Computed values

Task: estimate the B3LYP-D4/C-PCM result for Si-Si bond cleavage by aqueous HF2⁻ at SiH2-SiH2 in the SiH2(SiH2)5 ring cluster model of amorphous silicon (3 further explicit waters, etchant at 1 mol/L, associative path) (remark: this method missed its lab check).
Answer: free energy rise between the two structures that determine the ωB97M-V barrier (25 °C) 120.0 kJ/mol

Q: What does LAK on r²SCAN geometries give for an O atom (bonded to 2 In and 2 Zn; 2.85 Å from the defect) at an O vacancy holding one H (charge +1; as H on metal; the missing O was bonded to 1 In and 3 Zn; nearest metals Zn at 2.0 Å, In at 2.2 Å, Zn at 2.3 Å, In at 3.0 Å and Zn at 3.1 Å) in a-InZnO (In:Zn = 1:1) (remark: such values missed their lab check; a learned potential made the glass; includes a lasting rearrangement of the glass)?
A: The ¹⁷O QCC (C_Q) is -1.29 MHz.

Task: estimate the r²SCAN on r²SCAN+rVV10 geometries result for a surface Zr atom (bonded to 8 O; 1.9 Å below the adsorbate-free surface's top heavy atom) beside intact adsorbed CF3COOH on hydroxylated monoclinic ZrO2(-111) surface (4.5 bridging OH/nm²) (coverage 0.75 per nm²) (remark: at best metastable, as a reacted form is lower; a bond of the surface opens).
Answer: Bader charge on Zr in the ground state 2.67 e and Bader charge of Zr with the core hole (hole charge included) 2.71 e

Task: estimate the optB88-vdW//rev-vdW-DF2 result for the reaction SiH3N(CH3)2* → N(CH3)2* + SiH3* on Ru/Si-terminated CsCl-type RuSi(110) precovered with 12.3 O per nm² (0.97 nm² cell) (remark: the same calculation in rev-vdW-DF2 missed its lab check on clean surfaces' barriers; the surface itself rearranges; counts from the reactant's rearranged layer; the top may be too high, as its layer is in a higher form than the reactant's; the search may have missed a lower arrangement of the layer; may include a further rebuilding of the surface).
Answer: apparent activation barrier, referenced to the gas-phase reactant 1.28 eV

Q: What does RPBE ΔSCF on r²SCAN+rVV10 geometries give for a C atom (in C10H8Mg; bonded to H and 2 C, and to 3 Ta of the surface) of reacted MgCp2 (split into C10H8Mg (on Ta) and 2 × H (on Ta)) on pristine tantalum (110) substrate (coverage 0.81 per nm²) (remark: its lab check passed, but had no case like this; other products may be lower)?
A: The C 1s core-level binding energy (CLBE, Fermi-level reference, aligned to one measured peak) is 284.68 eV.

Q: What does r²SCAN molecular dynamics give for the recoil ejection of AlCl from the surface of (110) surface of aluminum, initially bare, with 13.3 chlorine atoms added per square nanometer (kick along the outward normal to the group fragment of 1 Al and 1 Cl as a whole with ligands that it shared with its neighbours, which has 6 Al-Al and 1 Cl-Al bonds to the surface and whose Al lies 5.69 Å below the highest atom, 0.90 nm² cell at 0 K, one trajectory after a recoil of 6.039 eV) (remark: may be off, as the trajectory didn't conserve energy well)?
A: The potential energy change ΔV at 643.1 fs along the trajectory is 3.90 eV, the potential energy change ΔV at 767.77 fs along the trajectory is 4.15 eV, the potential energy change ΔV at 892.43 fs along the trajectory is 3.64 eV, the potential energy change ΔV at 1013.2 fs along the trajectory is 4.28 eV, the potential energy change ΔV at 1017.1 fs along the trajectory is 4.21 eV and the potential energy change ΔV at 1032.68 fs along the trajectory is 3.80 eV.

Task: estimate the LAK on r²SCAN geometries result for W_Ga-doped α-Ga2O3 (R-3c) at 3.12% Ga-site occupancy (1.3×10^21 cm^-3) (periodic array of neutral dopants, at the undoped r2SCAN lattice, site symmetry 3, no spin-orbit coupling) (remark: not checked against measurements).
Answer: shift of the valence band maximum on doping, referenced to the host atomic cores -0.034 eV, fraction of spectral weight preserved at the valence band edge 96 %, tungsten character of the valence band edge 0.1 %, minority-spin VBM minus majority-spin VBM 0.012 eV, doping-induced conduction band edge shift (aligned at the host cores) 0.087 eV and unfolded spectral weight of the conduction band minimum 96 %

Task: estimate the TASK on r²SCAN geometries result for F-43m AlP containing 3.8×10²⁰ cm⁻³ of Mg_Al defects (1.56% of Al sites) (periodic array of neutral dopants, at the undoped r2SCAN lattice, no spin-orbit coupling) (remark: the same calculation in HSE06 missed its lab check).
Answer: calculated dopant-induced band-gap change ΔEg between host-derived band edges -0.043 eV